First-principles data

We ran PET-OMAD-S (machine-learned potential) on ordered Mg$_{0.5}$Hg$_{0.5}$GeAs$_2$ in I-4 (+1.2% axial strain in the [001] direction) and found that its V/N is 24.9 Å³ per atom.
We ran PET-MAD-S 1.6 (machine-learned potential) on SnPd$_2$Ti in I4/mmm and found that its enthalpy of formation is -0.62 eV per atom.
When CuAuRb$_2$Se$_2$ in C2/m is calculated with r2SCAN, the V/N is 34.3 Å³ per atom.
When InAgPtSc in F-43m is calculated with MACE-MPA-0 (machine-learned potential), the lowest zone-center optical phonon frequency (negative if imaginary) is 60.24 cm^-1.
We ran r2SCAN on TiSSe in R-3m and found that its density of states N(E) averaged over approximately E$_F$ ± 0.2 eV is 0.180 states/eV per atom.
When SiTe in Cmc21 (-1% biaxial strain in the (010) plane) is calculated with HSE06+D3(BJ), the calculated E$_g$ (direct) is 1.201 eV, the total energy per atom referenced to zero strain is 1.818 meV/atom and the average of the two in-plane principal stresses (tension taken as positive) is -1.079 GPa.
We ran r2SCAN on AlTa$_4$Si in I422 and found that its V/N is 16.5 Å³ per atom.
When GaCuBeS$_3$ in Cm (using the BeCuGaSe$_3$ cell parameters) is calculated with SevenNet-0+D3(BJ) (machine-learned potential) (remark: without LO-TO splitting), the highest-frequency Γ mode without LO–TO splitting is 501 cm^-1.
We ran SevenNet-0 (machine-learned potential) on ordered Sr$_{0.5}$Ca$_{0.5}$AuGa in P-3m1 and found that its enthalpy of formation is -0.70 eV per atom.
We ran GAM on Zn$_2$La$_2$PSbO$_2$ in P4mm and found that its calculated E$_g$ (direct) is 0.226 eV.
We ran r2SCAN on Ga$_5$IrTi$_3$ in P-62m (using the Zr$_3$IrGa$_5$ cell parameters) and found that its phonon-limited in-plane resistivity ρ$_{ab}$ at 300 K is 169.6 μΩ-cm, its phonon resistivity ρ$_{ph}$ parallel to c at T = 300 K is 141.8 μΩ-cm, its λ$_e$-ph is 0.762 and its electronic mean free path at T = 300 K is 1.644 nm.
When GaFe$_3$Ge$_2$ in Cmmm is calculated with PBEsol, the calculated band gap is 0.00 eV.
We ran HISS on CrB-type zirconium monosilicide (+1.2% axial strain in the [010] direction) and found that its density of states N(E) averaged over approximately E$_F$ ± 0.2 eV is 0.206 states/eV per atom, its avg. Fermi velocity v$_F$ is 6.155 10⁵ m/s, its total energy per atom referenced to zero strain is 2.603 meV/atom and its applied uniaxial stress (σ > 0 for tension) is 4.019 GPa.
When rutile MgF2 in P42/mnm (started as rutile) is calculated with RPA@r²SCAN, the enthalpy of formation is -3.82 eV per atom. In experiments on it, the formation enthalpy is -1124.2 kJ/mol, or -3.8839 eV/atom (sellaite, 298.15 K).
When CoTe2 in P-3m1 is calculated with PBEsol+DMFT, the largest long-lived d-shell local moment in the paramagnetic state is 0.074 Bohr magnetons, the largest instantaneous d-electron local moment is 1.327 Bohr magnetons and the quasi-particle mass in units of the bare band mass is 1.169.
When In$_2$Sb in P6$_3$/mmc is calculated with PBEsol, the calculated band gap is 0.00 eV.